GGA-PBE gives Cs₂LiSbI₅Br [Pm, No. 6] (remark: doubtful: the cell and its end members may not have kept one structure) an energy of mixing from Cs2LiSbBr6 and Cs2LiSbI6 in the Amm2 structure of 2.804 meV/atom.